Simulation summary

formula, symmetry, system, theory, result
NiFe2, Immm, -, r2SCAN, density of electronic states g(E) within roughly 0.4 eV on either side of the Fermi level 0.655 states/eV per atom; spin polarization around the Fermi energy -56.92 %; largest on-site spin moment 2.854 Bohr magnetons
W2MoC3, P-6m2, "B substituting for C (next to 6 W), 1 in 12", r2SCAN, density of electronic states g(E) within roughly 0.4 eV on either side of the Fermi level 0.217 states/eV per atom
rutile WO2, P42/mnm, "N(O) defect, 6.25% N", r2SCAN, density of electronic states g(E) within roughly 0.4 eV on either side of the Fermi level 0.300 states/eV per atom
SnPbSe2Te, R3m, -, PBE+rVV10L, density of electronic states g(E) within roughly 0.4 eV on either side of the Fermi level 0.474 states/eV per atom
NbSiC2, P3m1, -, r2SCAN, density of electronic states g(E) within roughly 0.4 eV on either side of the Fermi level 0.339 states/eV per atom
AlMoB MAB phase, Cmcm, "W(Mo) defect, 25% W", LDA, density of electronic states g(E) within roughly 0.4 eV on either side of the Fermi level 0.222 states/eV per atom
AlNaSi, P4/nmm, -, revTPSS, density of electronic states g(E) within roughly 0.4 eV on either side of the Fermi level 0.143 states/eV per atom
C15 V2Zr, -, -, PBE, density of electronic states g(E) within roughly 0.4 eV on either side of the Fermi level 1.807 states/eV per atom
NbTaHfN3, Cm, -, LDA, density of electronic states g(E) within roughly 0.4 eV on either side of the Fermi level 0.321 states/eV per atom
GaZr2, I4/mcm, -, PBE, density of electronic states g(E) within roughly 0.4 eV on either side of the Fermi level 1.026 states/eV per atom
WTe2, -, 2D sheet, PBEsol, density of electronic states g(E) within roughly 0.4 eV on either side of the Fermi level 0.220 states/eV per atom
C14 Ru2Sc, -, -, WC, density of electronic states g(E) within roughly 0.4 eV on either side of the Fermi level 1.043 states/eV per atom